[SevenNet-l3i5 (machine-learned potential)] tin bismuth telluride (SnBiTe3) (R-3) (remark: doubtful: it includes the strain energy of another functional's geometry): ΔHf = -0.17 eV/atom
[MACE-MPA-0 (machine-learned potential)] MnFe3Pt12 intermetallic (Im-3m) (remark: not the ground state): ΔHf = -0.25 eV/atom
[PET-OMAD-S (machine-learned potential)] AgGaSTe (P3m1) (remark: doubtful: it includes the strain energy of another functional's geometry): ΔHf = 0.05 eV/atom
[PET-OMAD-S (machine-learned potential)] Zr4Cu intermetallic (C2/m): ΔHf = -0.06 eV/atom